First-principles data

## Ag2Ga2Se3Te [No. 1]
r²SCAN results
E_f: -0.35 eV per atom

## CdPd3PtZn [No. 139]
GGA-PBEsol results
E_f: -0.31 eV per atom